Calculated properties

compound; case; theory; remark; result
Ru(0001) with one hcp-bound O atom per four top-layer Ru atoms (2×2 periodicity); "C atom (bonded to H and 2 N; C-N 1.34 Å) of intact adsorbed 1,2,4-triazole, coverage 0.99 per nm²"; PBEsol ΔSCF on r2SCAN+rVV10 geometries; its lab check passed, but had no case like this; C 1s XPS peak position on a Fermi-referenced binding-energy scale calibrated with one measured line 285.52 eV
AlMe2Cl adsorbed on hydroxylated monoclinic ZrO2(-111), with 4.5 bridging OH per nm²; coverage 0.75 per nm², intact; r2SCAN+rVV10; "not checked against measurements; partly dissociated, with a bond stretched by over 18%; counts from the monomer, though the vapour can be largely dimers; a bond of the surface opens"; adsorption energy, defined as E(adsorbate/surface) − E(surface) − E(free adsorbate) -2.84 eV